Calculated properties

formula & space group & case & theory & remark & result \\
\hline
N diffusion along the coherent interface of Ir(111) with Ru(0001) & - & surface cell ratio 1:1, misorientation 0°, Ru strain ε1 = 0.5%, ε2 = 0.5% & DFT-PBEsol & the same calculation in r2SCAN missed its lab check; an idealized interface & N interstitial migration barrier along [-101] 1.57 eV; N interstitial migration barrier along [1-21] 1.57 eV \\
clean C54 TiSi2(001) surface & - & surface Ti atom (bonded to 8 Si, and to F of the adsorbate; level with the adsorbate-free surface's top heavy atom) beside intact adsorbed SiF2, 0.64 nm⁻² coverage & r2SCAN on r2SCAN+rVV10 geometries & the thin slab distorts; the surface is metastable, as it has a lower form; a bond of the surface opens & ground-state Bader charge of Ti 1.33 e; Ti Bader charge (core-hole state, incl. hole charge) 0.93 e \\
h-BN & P63/mmc, hexagonal & complex of a B antisite on the N site and a B antisite on the N site, at the measured lattice, charge -1, spin 1/2, about Cs symmetry, nucleus: B with 2 N at 1.43 to 1.44 Å and 1 B at 1.60 Å, 1.6 Å from the atom with the most spin, mean of 2 alike & DFT-HSE06 & - & ¹¹B nuclear quadrupole coupling eQV_zz/h 4.23 MHz; electric field gradient asymmetry parameter 0.33; Voronoi atomic spin population ρ 0.067 electrons; atomic s spin population ρs (PAW sphere) 0.004 electrons; spin-up minus spin-down p occupation in the atom's PAW sphere 0.031 electrons \\
Al2SbAs & P-4m2, tetragonal & H substituting for As, alloy with an ordered atomic arrangement & DD-RSH-CAM & spin-orbit coupling matters here, and is left out; a charge may not be stable & transition level ε(-2/0) measured from the VBM 1.31 eV; transition level ε(-2/0) measured down from the CBM 0.11 eV \\
post-reaction complex of the ligand exchange MoOF4 + Al(C2H5)3 → MoO(C2H5)F3 + Al(C2H5)2F in the gas phase & - & singlet spin state & ωB97X-D3(BJ) & - & ΔS with respect to the free reactants at 298 K and 1 bar -186.5 J/(mol K); length of the additional F-Al bond between the two reactants 1.84 Å; F-Al Mayer bond order (extra bond between the reactants) 0.52; sum of Hirshfeld atomic charges Σq over the fragment from reactant 1 -0.11 e \\
gaseous CoCl2(tmeda) & - & name: dichloro(tetramethylethylenediamine)cobalt & binary-encounter-Bethe (BEB) theory on G0W0 levels//ωB97X-D3(BJ) & not checked against measurements & total electron ionization cross section at 10 eV 0.206 Å²; total electron ionization cross section at 12 eV 1.58 Å²; total electron ionization cross section at 15 eV 4.56 Å²; total electron ionization cross section at 20 eV 11.0 Å²; total electron ionization cross section at 30 eV 20.9 Å²; total electron ionization cross section at 50 eV 29.5 Å² \\
a-GaZnO (Ga:Zn = 2:1) & - & Ga atom (bonded to 4 O; 3.26 Å from the defect) at an O vacancy holding two H (charge +2; as one H on metal and a hydroxyl; the missing O was bonded to 2 Ga and 1 Zn; nearest metals Ga at 1.8 Å, Ga at 1.9 Å, Zn at 3.2 Å, Ga at 3.4 Å and Ga at 3.5 Å) & LAK on r2SCAN geometries & such values missed their lab check; a learned potential made the glass & nuclear quadrupole coupling constant C_Q of ⁷¹Ga -12.9 MHz \\
polar o-HfO2 with 6.25% of the cations replaced by Gd and 1.56% of the O sites left vacant as compensation & - & ε = 0% (biaxial), (001) film, Hf30Gd2O63 SQS supercell, uniform P reversal, oxygen moving across the cation planes via a Pbcm structure & HSE06 on r2SCAN+rVV10 geometries & not checked against measurements & polarization switching barrier 188.7 meV per formula unit \\
MgO & - & complex of a H interstitial defect and F substituting for O, charge +1, spin 1/2, about C3v symmetry, nucleus: H with 4 Mg at 1.89 to 2.00 Å, 3 O at 1.92 to 1.93 Å and 1 F at 1.98 Å, part of the defect and with the most spin & PBEsol on HSE06 geometries & this charge is never the stable one & A_iso(¹H) 981 MHz; ¹H dipolar hyperfine coupling T (A∥ = a_iso + 2T) 0.30 MHz; Voronoi atomic spin population ρ 0.458 electrons \\
initially bare CoSi2(111), ending in a Si-Co-Si trilayer, after adsorbing 0.9 N per nm² & - & reaction N(g) → N(surface), 1.10 nm² cell & RPBE//r2SCAN+rVV10 & not checked against measurements; a rebuilt layer, which a real surface needn't reach; r2SCAN+rVV10's magnetism here may be an artefact & coverage-averaged reaction energy, 0 → this coverage -4.68 eV \\
clean (001) face of ZrO2 in the monoclinic phase & - & surface Zr atom (bonded to 6 O, and to O of the adsorbate; 1.1 Å below the adsorbate-free surface's top heavy atom) beside reacted acetylacetone (enol) (split into C5H7O2 (on Zr) and H (on O)), 0.93 nm⁻² coverage & r2SCAN+rVV10 & the surface is metastable, as it has a lower form; other products may be lower & Zr-O bond length (min) 2.02 Å; largest bonded Zr–O distance 2.62 Å; bond length between surface Zr and adsorbate O 2.36 Å \\
reaction Sc(acac)3* → Sc(CH3C(O)CHC(CH2)O)(acac)2* + H* on Al/Sc-terminated Al3Sc(111) precovered with 3.4 C2H5 per nm² & - & 2.03 nm² cell, acac: acetylacetonate & harmonic transition-state theory on r2SCAN+rVV10//rev-vdW-DF2 & the same calculation in rev-vdW-DF2 missed its lab check on clean surfaces' barriers; the layer rearranges into a higher form than its reference, and a lower one may exist; may be too fast, as any rise to the separated fragments isn't counted & log10 of the rate constant of the forward reaction in s⁻¹ at 200 °C 3.5; log10 of the rate constant of the forward reaction in s⁻¹ at 300 °C 5.3; log10 of the rate constant of the forward reaction in s⁻¹ at 400 °C 6.6 \\